DFT results

1. Ga2O3 (amorphous), Ga atom (neighbours O at 1.89, 1.96, 2.04 and 2.07 Å; H at 1.52 Å; nearest metal Ga at 2.86 Å; 1.52 Å from the defect) at interstitial H (charge -1; as H on metal; nearest metals Ga at 1.5 Å, Ga at 2.9 Å, Ga at 2.9 Å, Ga at 3.0 Å and Ga at 3.3 Å): HSE06 on r2SCAN geometries (remark: such values missed their lab check; a learned potential made the glass; usually not the lowest form at this charge) C_Q (e²qQ/h) of ⁷¹Ga -47.0 MHz, asymmetry parameter of the nuclear quadrupole interaction 0.41
2. low-density non-crystalline InGaZnO4 (mass density 5.24 g/cm³), Ga atom (neighbours O at 1.94, 1.95, 2.00 and 2.00 Å; H at 1.69 Å; nearest metal Zn at 2.91 Å; 1.69 Å from the defect) at an O vacancy holding two H (charge +2; as one H on metal and a hydroxyl; the missing O was bonded to 2 Ga and 1 Zn; nearest metals Ga at 1.9 Å, Ga at 1.9 Å, Zn at 2.6 Å, In at 3.6 Å and Ga at 3.8 Å): LAK on r2SCAN geometries (remark: such values missed their lab check; a learned potential made the glass) C_Q (e²qQ/h) of ⁷¹Ga -9.9 MHz, asymmetry parameter of the nuclear quadrupole interaction 0.73
3. a-InGaZnO (In:Ga:Zn = 1:3:2), Ga atom (bonded to 4 O at 1.79 to 1.86 Å) (the higher in coupling of 2 such), melt-quench model no. 1, without defects: HSE06 on r2SCAN geometries (remark: such values missed their lab check; a learned potential made the glass) C_Q (e²qQ/h) of ⁷¹Ga 17.2 MHz
4. a-InGaZnO (In:Ga:Zn = 3:1:1), Ga atom (bonded to 4 O; 3.99 Å from the defect) at an O vacancy (charge +2; the missing O was bonded to 1 In and 3 Zn; nearest metals Zn at 2.2 Å, Zn at 2.6 Å, In at 2.7 Å, Zn at 2.7 Å and Zn at 3.3 Å): HSE06 on r2SCAN geometries (remark: such values missed their lab check; a learned potential made the glass) C_Q (e²qQ/h) of ⁷¹Ga -19.8 MHz
5. amorphous ternary oxide containing gallium and zinc in a mole ratio of 1 to 1, Ga atom (bonded to 4 O; 3.00 Å from the defect) at interstitial H (charge -1; as H on metal; nearest metals Zn at 1.6 Å, Zn at 1.9 Å, Ga at 2.2 Å, Ga at 3.0 Å and Ga at 3.1 Å): HSE06 on r2SCAN geometries (remark: such values missed their lab check; a learned potential made the glass; usually not the lowest form at this charge; the sign means little, as η is near 1) C_Q (e²qQ/h) of ⁷¹Ga 13.7 MHz
6. amorphous ternary oxide containing gallium and zinc in a mole ratio of 2 to 1, Ga atom (bonded to 4 O and 1 H; to 4 O without the defect; 1.94 Å from the defect) at an O vacancy holding two H (charge 0; as two H on metals; the missing O was bonded to 3 Ga; nearest metals Ga at 1.9 Å, Ga at 2.0 Å, Ga at 2.4 Å, Ga at 3.3 Å and Ga at 3.4 Å): LAK on r2SCAN geometries (remark: such values missed their lab check; a learned potential made the glass) C_Q (e²qQ/h) of ⁷¹Ga 26.0 MHz
7. amorphous ternary oxide containing indium and gallium in a mole ratio of 1 to 1, Ga atom (bonded to 4 O; 3.67 Å from the defect) at interstitial H (charge +1; as a hydroxyl; nearest metals In at 2.7 Å, In at 2.7 Å, Ga at 2.8 Å, In at 2.8 Å and In at 2.9 Å): DFT-r2SCAN (remark: such values missed their lab check; a learned potential made the glass; includes a lasting rearrangement of the glass) C_Q (e²qQ/h) of ⁷¹Ga -12.0 MHz, asymmetry parameter of the nuclear quadrupole interaction 0.47
8. amorphous ternary oxide containing gallium and zinc in a mole ratio of 5 to 1, Ga atom (bonded to 5 O at 1.84 to 2.04 Å), melt-quench model no. 2, without defects: r2SCAN with semicore states (remark: such values missed their lab check; a learned potential made the glass; the sign means little, as η is near 1) C_Q (e²qQ/h) of ⁷¹Ga -10.1 MHz
9. a-InGaZnO (In:Ga:Zn = 1:4:1), Ga atom (bonded to 5 O; 3.55 Å from the defect) at interstitial H (charge -1; as H on metal; nearest metals Ga at 1.6 Å, Ga at 1.7 Å, Ga at 2.9 Å, Ga at 3.1 Å and Ga at 3.2 Å): DFT-r2SCAN (remark: such values missed their lab check; a learned potential made the glass; usually not the lowest form at this charge; the sign means little, as η is near 1) C_Q (e²qQ/h) of ⁷¹Ga -8.5 MHz, asymmetry parameter of the nuclear quadrupole interaction 0.91
10. a-InGaZnO (In:Ga:Zn = 2:1:1), Ga atom (bonded to 4 O at 1.80 to 1.90 Å), melt-quench model no. 3, without defects: DFT-r2SCAN (remark: such values missed their lab check; a learned potential made the glass) C_Q (e²qQ/h) of ⁷¹Ga 17.3 MHz, asymmetry parameter of the nuclear quadrupole interaction 0.57
11. a-InGaZnO (In:Ga:Zn = 4:2:3), Ga atom (neighbours O at 1.81, 1.81 and 1.97 Å; H at 1.58 Å; nearest metal In at 2.91 Å; 1.58 Å from the defect) at an O vacancy holding one H (charge +1; as H on metal; the missing O was bonded to 1 In, 1 Ga and 1 Zn; nearest metals Ga at 2.0 Å, Zn at 2.0 Å, In at 2.2 Å, In at 3.2 Å and In at 3.3 Å): DFT-r2SCAN (remark: such values missed their lab check; a learned potential made the glass; includes a lasting rearrangement of the glass) C_Q (e²qQ/h) of ⁷¹Ga 27.0 MHz, asymmetry parameter of the nuclear quadrupole interaction 0.49
12. a-InGaZnO (In:Ga:Zn = 3:1:2), Ga atom (bonded to 4 O; 3.46 Å from the defect) at an O vacancy holding one H (charge +1; as H on metal; the missing O was bonded to 3 In; nearest metals In at 2.0 Å, In at 2.0 Å, In at 2.2 Å, Ga at 3.5 Å and Zn at 3.7 Å): LAK on r2SCAN geometries (remark: such values missed their lab check; a learned potential made the glass) C_Q (e²qQ/h) of ⁷¹Ga -12.5 MHz
13. amorphous ternary oxide containing indium and gallium in a mole ratio of 1 to 2, Ga atom (bonded to 4 O; 4.00 Å from the defect) at an O vacancy holding two H (charge 0; as two H on metals; the missing O was bonded to 4 Ga; nearest metals Ga at 1.6 Å, Ga at 2.1 Å, Ga at 2.3 Å, Ga at 2.3 Å and Ga at 3.2 Å): HSE06 on r2SCAN geometries (remark: such values missed their lab check; a learned potential made the glass; the sign means little, as η is near 1) C_Q (e²qQ/h) of ⁷¹Ga -14.9 MHz
14. a-InGaZnO (In:Ga:Zn = 1:3:6), Ga atom (bonded to 4 O; 3.63 Å from the defect) at an O vacancy holding two H (charge +2; as one H on metal and a hydroxyl; the missing O was bonded to 1 Ga and 3 Zn; nearest metals Ga at 1.8 Å, Zn at 2.1 Å, Zn at 2.3 Å, Zn at 2.8 Å and Zn at 3.3 Å): DFT-r2SCAN (remark: such values missed their lab check; a learned potential made the glass; the structure isn't a minimum in HSE06) C_Q (e²qQ/h) of ⁷¹Ga 16.9 MHz, asymmetry parameter of the nuclear quadrupole interaction 0.20
15. a-InGaZnO (In:Ga:Zn = 1:2:1), Ga atom (bonded to 5 O; 2.50 Å from the defect) at interstitial H (charge +1; as a hydroxyl; nearest metals Ga at 2.5 Å, In at 2.7 Å, Zn at 2.7 Å, In at 2.9 Å and Ga at 2.9 Å): LAK on r2SCAN geometries (remark: such values missed their lab check; a learned potential made the glass) C_Q (e²qQ/h) of ⁷¹Ga -21.4 MHz
16. a-InGaZnO (In:Ga:Zn = 1:1:2), Ga atom (bonded to 4 O at 1.82 to 1.91 Å) (the higher in coupling of 2 such), melt-quench model no. 1, without defects: HSE06 on r2SCAN geometries (remark: such values missed their lab check; a learned potential made the glass) C_Q (e²qQ/h) of ⁷¹Ga 22.9 MHz
17. amorphous ternary oxide containing gallium and zinc in a mole ratio of 1 to 2, Ga atom (bonded to 4 O at 1.81 to 1.87 Å), melt-quench model no. 1, without defects: DFT-r2SCAN (remark: such values missed their lab check; a learned potential made the glass) C_Q (e²qQ/h) of ⁷¹Ga -9.7 MHz, asymmetry parameter of the nuclear quadrupole interaction 0.16
18. a-InGaZnO (In:Ga:Zn = 2:2:1), Ga atom (bonded to 4 O at 1.81 to 1.92 Å), melt-quench model no. 2, without defects: HSE06 on r2SCAN geometries (remark: such values missed their lab check; a learned potential made the glass) C_Q (e²qQ/h) of ⁷¹Ga 16.2 MHz
19. a-InGaZnO (In:Ga:Zn = 1:1:4), Ga atom (bonded to 4 O; 3.47 Å from the defect) at an O vacancy (charge 0; the missing O was bonded to 2 Ga and 1 Zn; nearest metals Ga at 1.4 Å, Ga at 1.6 Å, Zn at 1.7 Å, Ga at 3.1 Å and Ga at 3.5 Å): HSE06 on r2SCAN geometries (remark: such values missed their lab check; a learned potential made the glass) C_Q (e²qQ/h) of ⁷¹Ga 34.1 MHz
20. a-InGaZnO (In:Ga:Zn = 4:1:1), Ga atom (bonded to 5 O; 3.43 Å from the defect) at an O vacancy (charge +2; the missing O was bonded to 3 In and 1 Zn; nearest metals In at 2.4 Å, In at 2.4 Å, In at 2.5 Å, Zn at 2.5 Å and Zn at 3.2 Å): LAK on r2SCAN geometries (remark: such values missed their lab check; a learned potential made the glass; the sign means little, as η is near 1) C_Q (e²qQ/h) of ⁷¹Ga -12.3 MHz
21. amorphous Ga-Zn oxide (Ga:Zn = 1:5), Ga atom (bonded to 5 O; 3.84 Å from the defect) at interstitial H (charge -1; as a hydroxyl; nearest metals Zn at 2.2 Å, Ga at 2.3 Å, Zn at 2.5 Å, Zn at 2.6 Å and Zn at 2.7 Å): DFT-r2SCAN (remark: such values missed their lab check; a learned potential made the glass; metals trap two of the electrons, and in HSE06 such forms are almost never as stable as charge +1; includes a lasting rearrangement of the glass) C_Q (e²qQ/h) of ⁷¹Ga 5.5 MHz, asymmetry parameter of the nuclear quadrupole interaction 0.85